Calculated properties

KTlI$_2$ [R$\bar{3}$m, rhombohedral], (11$\bar{2}$0)-oriented surface, thickness t = 7.4 Å by PBEsol => ionization potential (IP) 4.94 eV